First-principles data

r2SCAN on HSE06 geometries run on monoclinic ZrO2, F_O, charge 0, spin 1/2, on the O site with 3 Zr at a mean 2.09 Å, about C1 symmetry, nucleus: Zr with 7 O at 2.07 to 2.29 Å, 3.32 Å from the atom with the most spin (remark: not checked against measurements) finished: quadrupole coupling eQVzz/h of ⁹¹Zr = -21.7 MHz